## fluorinated bixbyite-type Y2O3(111) with 3.1 F atoms/nm² in bridge sites, F atom (in C5HF6O2; bonded to C, and to Y of the surface) of reacted hexafluoroacetylacetone (enol) (split into C5HF6O2 (on Y) and H (on O)), coverage 0.52 × 10¹⁴ cm⁻²
PBEsol ΔSCF on r2SCAN+rVV10 geometries results
remark: not checked against measurements; other products may be lower
core-level F 1s binding-energy shift (relative to F bonded to C in gaseous Hhfac, F-C 1.35 Å): -1.17 eV

## a Ge dangling bond (backed by two Si and one Ge) with added OH near the interface of SiO2 on relaxed Si0.75Ge0.25(001), 0.9 Å into the Si0.75Ge0.25 from interface 1
HSE06 hybrid DFT results
remark: one site in one model; the passivant also bonds to other atoms; its rebonding leaves an atom further out short of a bond; this method missed its lab check
isotropic Ge-73 hyperfine coupling of the atom with the most spin (charge state +1): -92.7 MHz

## bare Rh(111) surface, ordered monolayer of the phosphonic acid C6H7O3P (R-PO(OH)2 → RPO3* + H2, R = phenyl), 4.6 molecules per square nanometre, with 2 in the computational cell
rev-vdW-DF2 results
remark: this kind of calculation missed its lab check; such changes were mostly too negative
change in work function on coating: -1.35 eV

## monoclinic hafnium oxide [P21/c], lanthanum-for-hafnium substitution paired with a carbon-for-oxygen substitution (La_{Hf}–C_{O}), charge 0, at a 4-fold site of O, C1 symmetry, local vibrational mode: the 2nd highest of 2, an asymmetric Hf-C-Hf stretch
r2SCAN meta-GGA results
remark: may lie within the host's longitudinal optical band
share of the mode's kinetic energy (on the defect's C): 0.67
share of the mode's kinetic energy (on a nearby O, the higher in share of 2 such): 0.08
share of the mode's kinetic energy (on a nearby O, the lower in share of 2 such): 0.07